## Si2GeSn (No. 8), -1.5% uniaxial deformation along [010], cell otherwise fixed
GFN1-xTB (tight binding) results
lowest q = 0 optical phonon frequency ν_opt (minus sign if imaginary): -27.45 cm-1

## ScPtCoIn (F-43m)
GAM results
formation energy: -0.48 eV/atom